We ran DFT-r2SCAN on the recoil ejection of NH2 from the surface of AlN(101̄0):NH₂,H (NH₂ on each top Al, H on each top N) (whole NH₂ group kicked along the outward surface normal, 1 N–Al bond to the surface, group's N atom 0.77 Å below the topmost atom, 0.93 nm² cell, 0 K) and found that its N–Al bond length to the surface before the recoil is 1.83 angstrom, its mean d_N-H within the group before the kick is 1.02 angstrom, its summed Bader atomic charges of the moiety before the momentum kick is -0.79 e, its initial Bader charge of the N recoil atom is -1.62 e and its mean Bader charge on the bonded Al neighbors before the kick is 2.40 e.